Calculated properties

gaseous S(OEt)2 (name: diethoxosulfur) was studied in ωB97M-V//ωB97X-D3(BJ), where its ΔE_relax (cation, neutral geometry → cation geometry) equals -0.63 eV.
Within ωB97M-V//ωB97X-D3(BJ), gaseous Te(NHMe)(NEtMe) (name: (ethylmethylamido)(methylamido)tellurium) (remark: the ion is at best metastable) is found to have a ΔE_relax (cation, neutral geometry → cation geometry) of -0.84 eV.
gaseous BMe3(OMe2) (name: (dimethyl ether)trimethylboron) was studied in ωB97M-V//ωB97X-D3(BJ), where its ΔE_relax (cation, neutral geometry → cation geometry) equals -1.41 eV.
gaseous YCl2(NHtBu) (name: (tert-butylamido)dichloroyttrium) was studied in ωB97M-V//ωB97X-D3(BJ), where its E(cation, rearranged minimum) − E(cation, neutral geometry) equals -0.77 eV and its negative-ion energy change on relaxing from the neutral's geometry equals -0.12 eV.